MoTl$_2$O$_6$ (P321, No. 150) was studied in DFT-r2SCAN, where its enthalpy of formation equals -1.30 eV/atom.
Mg3Rh2Sb4 (P3m1) was studied in r2SCAN+rVV10, where its enthalpy of formation equals -0.46 eV/atom.
YCo3Ti2N4 (C2/m) was studied in DFT-r2SCAN, where its enthalpy of formation equals -1.08 eV/atom.
Within r2SCAN+rVV10, AgInO(AsO4) (P-1) is found to have an enthalpy of formation of -1.24 eV/atom.
Ni2InGaO5 (Pbam) was studied in r2SCAN+U, where its enthalpy of formation equals -1.62 eV/atom.
palladium metaarsenate (PdAs$_2$O$_6$) (P$\bar{3}$1m, No. 162) was studied in DFT-r2SCAN, where its enthalpy of formation equals -1.09 eV/atom.
Cr$_3$MgRb$_3$CsCl$_{12}$ (R$\bar{3}$, No. 148) was studied in r2SCAN+rVV10, where its enthalpy of formation equals -1.97 eV/atom.
Within DFT-r2SCAN, PtGeO$_3$ (C2/c, No. 15) is found to have an enthalpy of formation of -1.21 eV/atom.
CdMgSi (P6/mmm, No. 191) was studied in DFT-r2SCAN, where its enthalpy of formation equals 0.20 eV/atom.
Within DFT-r2SCAN, iron(III) tantalate (FeTaO$_4$) (Pmc2$_1$, No. 26) is found to have an enthalpy of formation of -2.37 eV/atom.
Within r2SCAN+rVV10, SnBiLaS$_5$ (P2/m, No. 10) is found to have an enthalpy of formation of -1.10 eV/atom.
Within r2SCAN+rVV10, Ti3Sb4 (I-43d) is found to have an enthalpy of formation of -0.26 eV/atom.
Within DFT-HSE06, Be$_5$Zn$_7$Si$_6$O$_{24}$ (P1, No. 1) is found to have an enthalpy of formation of -2.46 eV/atom.
Within DFT-r2SCAN, Be4Si2BPN8 (P1) is found to have an enthalpy of formation of -1.24 eV/atom.
Fe3Ga4Ge3 (Im-3m) was studied in DFT-r2SCAN, where its enthalpy of formation equals 0.14 eV/atom.
Within MS2, HfTaNb2S2 (P4mm, no. 99) is found to have an enthalpy of formation of -0.83 eV/atom.
LiAlH4 (P21/c) was studied in r2SCAN0, where its enthalpy of formation equals -0.25 eV/atom. In the lab, LiAlH4 (monoclinic, P21/c) shows a formation enthalpy of -117 kJ/mol (298.15 K).
RhFeO$_3$ (P6$_3$/mmc, No. 194) was studied in r2SCAN+U, where its enthalpy of formation equals -1.33 eV/atom.
Within r2SCAN+rVV10, Ir$_3$Bi$_4$O$_{12}$ (P2$_1$/c, No. 14) (NSP calculation) is found to have an enthalpy of formation of -1.15 eV/atom.
Within DFT-r2SCAN, AlF3 (Pnma) is found to have an enthalpy of formation of -3.60 eV/atom. In the lab, AlF3 (hexagonal, R-3c) shows a formation enthalpy of -1504.1 kJ/mol (298 K).
Within DFT-r2SCAN, VMg$_5$O$_6$ (R$\bar{3}$m, No. 166) is found to have an enthalpy of formation of -2.79 eV/atom.
CuSc$_2$O$_6$Te (Pca2$_1$, No. 29) was studied in r2SCAN+rVV10, where its enthalpy of formation equals -2.37 eV/atom.
Within DFT-r2SCAN, chromium monoboride (CrB) (Cmcm, No. 63) is found to have an enthalpy of formation of -0.42 eV/atom. When CrB (Cmcm) is measured, the formation enthalpy is -75.3 kJ/mol (298.15 K).
BeNiB (Pnma, No. 62) was studied in DFT-r2SCAN, where its enthalpy of formation equals -0.15 eV/atom.